At the MACE-MPA-0 (machine-learned potential) level, HfZrPdPtSi2(010) in No. 26 (22.6 Å film) shows a surface energy γ of 1.96 J/m².
According to SevenNet-l3i5 (machine-learned potential), theta-Al2Cu(101) in No. 140 (11.3 Å film) has a surface energy γ of 1.05 J/m².
At the PET-MAD-S 1.6 (machine-learned potential) level, SrZrGaSb(010) in No. 38 (6.3 Å film) shows a surface energy γ of 0.99 J/m².
According to LDA, the (110) surface of LiMg2Pt in Fm-3m (11.3 Å film) (remark: doubtful: it includes the strain energy of another functional's geometry) has a surface energy γ of 1.14 J/m².
At the GGA-PBEsol level, CuAl4(010) in No. 71 (7.7 Å film) shows a surface energy γ of 1.17 J/m².
At the r²SCAN level, the (100) surface of ε-Ag3Sn in Pmmn (4.8 Å film) (remark: doubtful: it includes the strain energy of another functional's geometry) shows a surface energy γ of 0.65 J/m².
At the MACE-MPA-0+D3(BJ) (machine-learned potential) level, CsCNS(100) in No. 62 (7.9 Å film) shows a surface energy γ of 0.26 J/m².
According to AM05, the (100) surface of La2Bi in I4/mmm (9.3 Å film) has a surface energy γ of 0.93 J/m².
According to LDA+U, the (100) surface of HfTiO4 in C2 (9.7 Å film) (remark: doubtful: it includes the strain energy of another functional's geometry) has a surface energy γ of 1.28 J/m².
At the GGA-PBEsol level, a (001) slab of lautite (CuAsS) (5.4 Å film) shows a surface energy γ of 0.95 J/m².
At the revPBE level, GaInAsSb(11-20) in No. 156 (8.7 Å film) (remark: doubtful: it includes the strain energy of another functional's geometry) shows a surface energy γ of 0.29 J/m².
According to PET-MAD-S 1.6 (machine-learned potential), AuAgSn2(10-10) in No. 164 (7.4 Å film) has a surface energy γ of 0.67 J/m².
At the revTPSS level, SrCd2As2(0001) in No. 164 (22.0 Å film) (remark: doubtful: it includes the strain energy of another functional's geometry) shows a surface energy γ of 0.51 J/m².
At the PBE+D3(BJ) level, GeSi2N4(010) in No. 11 (4.4 Å film) (remark: doubtful: it includes the strain energy of another functional's geometry) shows a surface energy γ of 2.83 J/m².
At the GGA-PBEsol level, NaLaO2(11-20) in No. 166 (5.5 Å film) shows a surface energy γ of 1.20 J/m².
According to rev-vdW-DF2, RuCoNiGe6(110) in No. 44 (6.6 Å film) (remark: doubtful: it includes the strain energy of another functional's geometry) has a surface energy γ of 0.87 J/m².
At the RPBE level, the (110) surface of NbP in I41md (5.9 Å film) (remark: doubtful: it includes the strain energy of another functional's geometry) shows a surface energy γ of 2.02 J/m².
According to MACE-MPA-0 (machine-learned potential), the (100) surface of CaFeCoAs2 in I-4m2 (5.8 Å film) (remark: doubtful: the cell's symmetry or starting geometry may have kept it from a lower structure) has a surface energy γ of 1.23 J/m².
At the r2SCAN+D3(BJ)-ATM level, KSrCO3F(11-20) in No. 187 (7.8 Å film) shows a surface energy γ of 0.59 J/m².
At the r²SCAN level, CoAl7(110) in No. 10 (12.1 Å film) (remark: doubtful: it includes the strain energy of another functional's geometry) shows a surface energy γ of 0.91 J/m².
According to LDA, ilmenite-type MgSnO3(11-20) (5.2 Å film) has a surface energy γ of 1.63 J/m².
At the GGA-PBEsol level, the (110) surface of zinc-blende AlAs in F-43m (10.1 Å film) (remark: doubtful: it includes the strain energy of another functional's geometry) shows a surface energy γ of 0.81 J/m².
At the PET-OMat-S (machine-learned potential) level, LuLa(11-20) in No. 187 (8.9 Å film) shows a surface energy γ of 0.79 J/m².
According to GGA-PBE, the (10-10) surface of Ti in P6/mmm (10.6 Å film) has a surface energy γ of 2.42 J/m². In the lab, Ti (P63/mmc) shows a mean surface energy of 1.7 J/m².
At the GGA-PBEsol level, NbPSe(100) in No. 71 (6.9 Å film) shows a surface energy γ of 1.44 J/m².
At the MACE-MPA-0 (machine-learned potential) level, Ti2CoCuSb2(11-20) in No. 160 (6.3 Å film) shows a surface energy γ of 1.28 J/m².
At the PET-OMAD-S (machine-learned potential) level, the (110) surface of ZrTiO4 in C2/m (7.4 Å film) shows a surface energy γ of 0.73 J/m².
According to GGA-PBE, TaNbAsP(100) in No. 44 (8.3 Å film) (remark: doubtful: it includes the strain energy of another functional's geometry) has a surface energy γ of 2.44 J/m².
At the MACE-MPA-0 (machine-learned potential) level, a (101) slab of tetrataenite (NiFe) (12.1 Å film) shows a surface energy γ of 2.27 J/m².
According to r²SCAN, Li3N(10-10) in No. 191 (18.8 Å film) (remark: doubtful: it includes the strain energy of another functional's geometry) has a surface energy γ of 0.56 J/m².
At the r2SCAN+D3(BJ)-ATM level, Mo4GaS8(001) in No. 216 (9.7 Å film) (remark: doubtful: it includes the strain energy of another functional's geometry) shows a surface energy γ of 0.60 J/m².
According to RPBE, PtGeO3(010) in No. 9 (17.6 Å film) (remark: doubtful: it includes the strain energy of another functional's geometry) has a surface energy γ of 0.97 J/m².